formula, system, method, Bader charge of the Sr atom (defect charge 0) [e], Bader charge of the Sr atom (defect charge -2) [e]
hafnon (hafnium(IV) silicate), Sr dopant on a Hf site (Sr_Hf), r2SCAN meta-GGA, 1.61, 1.61